Calculated properties

* delafossite copper aluminum oxide [R-3m], W_Al, substituted fraction x = 1/13: r²SCAN total spin moment ms of the cell 3 μ_B
* Cd8S5SeTe2 [Pmm2], As_Te, substituted fraction x = 1/4: r²SCAN+D4 (remark: doubtful) total spin moment ms of the cell 0.340 μ_B, largest atomic spin magnetic moment 0.121 μ_B
* GaAl3P3Sb [P3m1], V_Ga[0], 32-atom supercell: WC (remark: doubtful: the moment doesn't fit the electron count, so bands are partly filled on this k-mesh) total spin moment ms of the cell 0.872 μ_B, largest atomic spin magnetic moment 0.493 μ_B
* Ba2VS4 [I4/mmm], Nb_V, substituted fraction x = 1/5: r²SCAN+rVV10 total spin moment ms of the cell 4.934 μ_B, largest atomic spin magnetic moment 1.228 μ_B
* langasite-type Pb3Mn3P2TeO14, V_O[0] (site 1 of 3), 46-atom supercell: r²SCAN+rVV10 (remark: not the ground state) total spin moment ms of the cell 30 μ_B, largest atomic spin magnetic moment 4.229 μ_B
* Ag2CdSiS3Te [Cm], Br_Te, substituted fraction x = 1/4: r²SCANh (remark: doubtful) total spin moment ms of the cell 0.000 μ_B, largest atomic spin magnetic moment 0.000 μ_B
* beta-PtO2 [Pnnm], neutral Pt vacancy, 24-atom cell: HLE17 total spin moment ms of the cell 4 μ_B, largest atomic spin magnetic moment 0.432 μ_B
* fergusonite lanthanum niobate, vanadium substituting for lanthanum, substituted fraction x = 1/4: PBEsol+SOC total spin moment ms of the cell 1.998 μ_B, largest atomic spin magnetic moment 1.804 μ_B, maximum absolute site-resolved orbital moment m_orb 0.040 μ_B
* In7GaP2As6 [Pmm2], V_As[0] (site 3 of 4), 32-atom supercell: SOGGA (remark: doubtful) total spin moment ms of the cell 0.481 μ_B, largest atomic spin magnetic moment 0.057 μ_B
* Ag2AuGaF6 [C2/m], O_i[0], 30-atom supercell: PBEsol total spin moment ms of the cell 2 μ_B, largest atomic spin magnetic moment 0.531 μ_B
* Mg2NiBr6 [C2/m], S substituting for Br (next to 2 Mg and 1 Ni), 1 in 18: rVV10 total spin moment ms of the cell 5 μ_B, largest atomic spin magnetic moment 1.412 μ_B
* CaWO4 (calcium tungstate) [I41/a], vanadium substituting for calcium, substituted fraction x = 1/8: WC total spin moment ms of the cell 3 μ_B, largest atomic spin magnetic moment 2.670 μ_B